First-principles data

When Ta2Fe4InGa in P4/mmm is calculated with DFT-r2SCAN, the shear modulus is 94 GPa and the Young's modulus is 236 GPa. When GeO2 (P42/mnm) is measured, the shear modulus is 150 GPa (tetragonal, isotropic average) and the Young's modulus is 378 GPa (tetragonal). We ran r2SCAN+rVV10 on rutile GeO2 in P42/mnm and found that its shear modulus is 150 GPa and its Young's modulus is 376 GPa. We ran DFT-r2SCAN on B₆O₁₂Te in R3̄ and found that its shear modulus is 5 GPa and its Young's modulus is 14 GPa. We ran r2SCAN+U on Cu₂O₈Tl₃V₂ in P1̄ and found that its shear modulus is 11 GPa and its Young's modulus is 29 GPa. We ran r2SCAN+U on B₄NiO₇ in Cmcm and found that its shear modulus is 148 GPa and its Young's modulus is 368 GPa. When AgNTi₃ in Pm3̄m is calculated with DFT-r2SCAN, the shear modulus is 100 GPa. We ran DFT-r2SCAN on IrRh₃Sc₄ in I4/mmm and found that its shear modulus is 65 GPa and its Young's modulus is 171 GPa. When Bi₂Te₄V in R3̄m is calculated with r2SCAN+rVV10, the shear modulus is 20 GPa and the Young's modulus is 51 GPa. We ran DFT-r2SCAN on Mg2ZnO3 in P-3m1 and found that its shear modulus is 104 GPa and its Young's modulus is 261 GPa. We ran DFT-r2SCAN on AcAlO3 in Pm-3m and found that its shear modulus is 136 GPa and its Young's modulus is 334 GPa. We ran r2SCAN+rVV10 on K₂PrS₄Sb in Cm and found that its shear modulus is 19 GPa and its Young's modulus is 49 GPa. We ran r2SCAN+U on CoMnO₆Tl₂ in R3 and found that its shear modulus is 63 GPa and its Young's modulus is 166 GPa.